Within LAK with a full core hole on r2SCAN geometries, an O atom (neighbours Ga at 1.89 Å (which has 4 O), Zn at 1.91 Å (4 O), In at 2.13 Å (5 O); 2.3 Å from the defect) at an O vacancy (charge +2; the missing O was bonded to 1 In, 1 Ga and 1 Zn; nearest metals In at 2.3 Å, Zn at 2.5 Å, Ga at 2.7 Å, In at 3.4 Å and In at 3.5 Å) in amorphous InGaZnO_x (In/Ga/Zn molar ratio 1/1/4) (1 eV broadening, energies calibrated against the measured ZnO peak) (remark: not checked against measurements; a learned potential made the glass) is found to have a σ_peak (O K-edge absorption, 1st of 3 peaks) of 0.95 Mb, a peak absorption cross section at the oxygen K edge (2nd peak out of 3) of 0.75 Mb and a maximum cross-section of the 3rd of 3 peaks in the O K-edge absorption spectrum of 0.46 Mb.
Germanium at the indium position (Ge(In)) in ZnInGaO4 (R3m, No. 160) (ordered structure, +1 charge state, defect concentration 1×10²⁰ cm⁻³, electron-phonon scattering neglected) was studied in r2SCAN + T-matrix and Boltzmann transport (remark: this method missed its lab check on dopants that give free carriers; the real, disordered material conducts heat much less well), where its average defect scattering rate of 0.5 THz phonons from mass contrast alone equals 0.0021 ns⁻¹, its average defect scattering rate of 1 THz phonons from mass contrast alone equals 0.031 ns⁻¹, its average defect scattering rate of 1.5 THz phonons from mass contrast alone equals 0.17 ns⁻¹, its average defect scattering rate of 2 THz phonons from mass contrast alone equals 0.44 ns⁻¹, its average defect scattering rate of 3 THz phonons from mass contrast alone equals 12 ns⁻¹ and its average defect scattering rate of 4 THz phonons from mass contrast alone equals 9.8 ns⁻¹.
gaseous TiCp(NH2)3 (name: triamido(cyclopentadienyl)titanium) was studied in ωB97X-D3(BJ), where its minimum Ti–C distance between central atom and ligand equals 2.339 Å, its longest Ti–C distance from the central atom to a ligand equals 2.406 Å, its Ti(center)–N(ligand) distance equals 1.906 Å, its minimum Cp–Ti–N angle equals 111 °, its widest Cp-Ti-N bond angle equals 126 ° and its minimum bond angle θ(N–Ti–N) equals 97 °.
Within ωB97X-D3(BJ), gaseous CFI3⁺ (doublet, rearranged, cation of: fluorotriiodomethane) is found to have a zero point energy (ZPE) of 0.235 eV, a lowest normal-mode frequency (harmonic) of 95 cm⁻¹ and a highest harmonic vibrational frequency of 1168 cm⁻¹.
the (001) surface of θ (C2/m) Al2O3 (with water at a chemical potential of -1.5 eV from a free molecule's energy at 0 K, lowest termination found) was studied in r2SCAN+rVV10 (remark: this method missed its lab check), where its surface energy equals 1.24 J/m².
the InH⁺ + H2O + 2e⁻ channel in electron ionization of gas-phase InH(OH2) was studied in B2GP-PLYP-D3(BJ)//ωB97X-D3(BJ) (remark: not checked against measurements), where its thermochemical threshold at 0 K equals 8.21 eV.
gaseous SbPhCl (name: chloro(phenyl)antimony) was studied in ωB97M-V//ωB97X-D3(BJ) (remark: not checked against measurements), where its adiabatic electron affinity equals 1.68 eV.
Within ωB97M-V//ωB97X-D3(BJ), the gas-phase silylation Pt(CH3)2(CO)2 + SiH4 → Pt(SiH3)(CH3)(CO)2 + CH4 is found to have a κ_Eckart (highest TS, 100 °C) of 2.1, a κ_Eckart (highest TS, 200 °C) of 1.5, a κ_Eckart (highest TS, 300 °C) of 1.3 and a κ_Eckart (highest TS, 400 °C) of 1.2.
gaseous GaH2(NH3)⁺ (singlet, cation of: amminedihydridogallium) was studied in ωB97X-D3(BJ), where its Ga(center)–H(ligand) distance equals 1.532 Å, its d(Ga–N) equals 2.065 Å, its H-Ga-H bond angle equals 146 ° and its H–Ga–N angle equals 107 °.
Within optB88-vdW//rev-vdW-DF2, the surface reaction Ti(NH3)F3_ads → Ti(NH3)F2_ads + F_ads on TiN(100), N/Ti termination (remark: this method puts whole depositions too far uphill) is found to have a ΔE_rxn (species adsorbed separately) of 0.68 eV.
As on Si's site next to a vacancy of Si in 4H-SiC (P63mc) (4H polytype, charge -1, spin 1, on the quasi-cubic site of Si and the quasi-cubic site of Si, about C1 symmetry, nucleus: C with 3 Si at 1.80 to 1.81 Å, 3.34 Å from the atom with the most spin) was studied in r2SCAN on HSE06 geometries, where its N↑ − N↓ in the atom's Voronoi cell equals 0.222 electrons.
Within r2SCAN meta-GGA, the C54 TiSi2(001) / about 5 Å of melt-quenched TaN / C54 TiSi2(001) junction (the lowest in energy of 3 small samples, listed from the bottom up, close-packed rows parallel, with a the shortest axis and c the longest) (remark: this method missed its lab check; a learned potential made the glass; the film is partly ordered; the film has reacted with the leads) is found to have a W_sep,rigid at the weakest cut of 3.74 J m-2, a rigid work of separation (between the lower TiSi2 and the TaN) of 4.60 J/m² and a rigid work of separation (between the TaN and the upper TiSi2) of 3.85 J/m².
diffusion of the Sc vacancy along the coincidence interface of Al3Sc(111) with Ru(0001) (3:13 coincidence cell, rotation angle 16.1°, Ru strained by 2.7% and 2.7%) was studied in RPBE (remark: the same calculation in r2SCAN missed its lab check; an idealized interface), where its defect segregation energy with respect to bulk Al3Sc (negative = bound) equals -0.74 eV.
Tetrakis(ethylmethylamido)hafnium adsorbed on a full inhibitor layer of bis(dimethylamino)dimethylsilane (bound by SiMe2(NMe2)2 → SiC4H12N* + C2H6N*; 1.3 per nm²), less one molecule per cell, on clean W(110) surface (1.48 nm² surface unit cell) was studied in rev-vdW-DF2//r2SCAN+rVV10 (remark: not checked against measurements), where its non-dissociative adsorption energy (negative if bound) equals -1.73 eV.
An O atom (bonded to 3 In and 1 Ga at 2.01 to 2.28 Å) in a-InGaO (In:Ga = 3:1) (pristine structure from quench run 4) was studied in HSE06 on r2SCAN geometries (remark: such values missed their lab check; a learned potential made the glass), where its nuclear quadrupole coupling constant C_Q of ¹⁷O equals 3.50 MHz.
The initial uptake of bis(tert-butylimido)bis(dimethylamido)molybdenum with no inhibitor on clean TiN(100) versus amorphous Al2O3 with a surface OH density of 7.2 per nm² (P_prec = 10 Pa) was studied in transition-state theory on r2SCAN+rVV10 (no better than guessing on published processes) (remark: this method missed its lab check on sticking probabilities; first steps on ideal surfaces, not a film's selectivity; one patch of a glass that a learned potential made; the slab has a lower form; this approach missed its lab check on selectivity; uptake on TiN(100) may be too high), where its log10(rate on TiN(100) / rate on Al2O3) at 150 °C equals 0.0, its log10(rate on TiN(100) / rate on Al2O3) at 250 °C equals 0.0 and its log10(rate on TiN(100) / rate on Al2O3) at 350 °C equals 0.6.
Within HSE06 ΔSCF on r2SCAN+rVV10 geometries, a C atom (bonded to 3 H and Ga, and to Hf of the surface) of intact adsorbed GaMe3 on bare (-111) surface of monoclinic HfO2 (θ = 0.76 nm⁻²) (remark: not checked against measurements) is found to have a ΔBE(C 1s) vs. C bonded to 3 H and Ga in GaMe3(g) of -0.93 eV.
the reaction CCH2CH2CCCH2CHC* → CCH2CH2CCCHCHC* + H* on Ru(0001) was studied in rev-vdW-DF2, where its dTS(C-H), breaking bond equals 1.55 Å, its absolute value of the transition-state imaginary frequency, frozen slab equals 898 cm⁻¹, its net Bader charge of the adsorbate at the transition state equals -1.53 e and its ZPE correction to the forward barrier equals -0.21 eV.
Within RPBE//r2SCAN+rVV10, the reaction H(g) → H(surface) on bare Ir(111) following hydrogen adsorption, 15.7 × 10¹⁴ cm⁻² H added (surface unit cell of 0.76 nm²) (remark: r2SCAN+rVV10 missed its lab check) is found to have a mean energy of reaction for building up this coverage from zero of -2.49 eV.
the aqueous cleavage of the Si-O bond of Si(CH3)-O at a corner of the cage Si4O6, whose other corners bear H (a cluster model of a low-k organosilicate) by OH⁻ (3 further explicit waters, etchant at 1 mol/L, associative path) was studied in LC-ωPBE-D3(BJ)/SMD//B3LYP-D4 (remark: this method missed its lab check), where its Δ‡G at 25 °C (greatest increase from the reactants or any preceding local minimum) equals 57.4 kJ mol⁻¹ and its log10 of the Eyring rate constant per bond (s⁻¹) at 25 °C and 1 M etchant equals 2.7.
The reaction HfCp(NMe2)3 → C11H22HfN3* + H* (by C-H scission; HfCp(NMe2)3 = (cyclopentadienyl)tris(dimethylamido)hafnium) at a full inhibitor layer of benzenethiol (bound by PhSH → C6H5S* + ½ H2; 5.4 per nm²), less one molecule per cell, on bare Cu(111) (1.48 nm² cell, gas at 10 Pa) was studied in transition-state theory on r2SCAN+rVV10 (remark: not checked against measurements; a higher saddle may lie on the way; a product has no bond to the surface, and might desorb; a surface atom is drawn up, over an unknown barrier; an unconfirmed saddle; with estimated vibrations), where its log10 of the back-reaction rate constant in s⁻¹ at 250 °C equals -3.0.
the gas-phase dissociative electron attachment e⁻ + MoHCl4 → MoCl4⁻ + H was studied in B2GP-PLYP-D3(BJ)//ωB97X-D3(BJ) (remark: not checked against measurements), where its thermochemical threshold at 0 K equals -1.38 eV.
the gas-phase DEA channel CHF2CN + e⁻ → CHF2⁻ + CN (parent molecule: difluoroacetonitrile) was studied in r2SCAN-D4//ωB97X-D3(BJ) (remark: not checked against measurements), where its thermochemical threshold at 0 K equals 4.13 eV.
Within scalar-relativistic ωB97M-V, an isolated pair of neutral He and I atoms (lowest electronic state found, relative to the separate atoms) (remark: not checked against measurements) is found to have an interaction energy at a separation of 0.8 Å of 62.89 eV, an interaction energy at a separation of 0.9 Å of 40.40 eV, an interaction energy at a separation of 1 Å of 26.68 eV, an interaction energy at a separation of 1.1 Å of 18.15 eV, an interaction energy at a separation of 1.2 Å of 12.67 eV and an interaction energy at a separation of 1.3 Å of 8.998 eV.